crystal	symmetry	functional	formation energy from the elements [eV per atom]
Sr3As8P6	P21/c	r2SCAN+rVV10	-0.50
scandium osmium silicide Sc2Os3Si	P6_3/mmc	DFT (r2SCAN)	-0.55
yttrium copper magnesium sulfide YCuMgS3	Cmcm	DFT (r2SCAN)	-1.57
gold(I) sulfate	Ccce	r2SCAN+D4	-0.66
lanthanum tantalum fluoride LaTaF8	P-42m	DFT (r2SCAN)	-3.87
BaO4Sb2	P2_1/m	DFT (r2SCAN)	-1.99
BNi6Si2	P-62m	DFT (PBE)	-0.48
Co2B	I4/mcm	DFT-LDA	-0.33
MgAl3B2	P3m1	DFT (r2SCAN)	-0.04
lutetium tin germanide LuSnGe	Cmcm	DFT (r2SCAN)	-0.56
thorium ruthenium silicide ThRuSi2	Cmcm	DFT (PBEsol)	-0.81
B2HfK2O6	P2_1/m	DFT (r2SCAN)	-2.83